DFT-LDA predicts that AgCo5Sn2 (space group Pm) has a mean bond length between the Co site and its 12 nearest neighbours of 2.620 angstrom. DFT (PBEsol) predicts that MnFe4Co5 (space group P2/m) (remark: doubtful) has a mean bond length between the Co site and its 12 nearest neighbours of 2.436 angstrom. DFT (PBE) gives CoAgCu4 (space group Cm) a mean bond length between the Co site and its 12 nearest neighbours of 2.634 angstrom. DFT (PBE) gives Fe2CoNi (space group P2/m) a mean bond length between the Co site and its 12 nearest neighbours of 2.521 angstrom.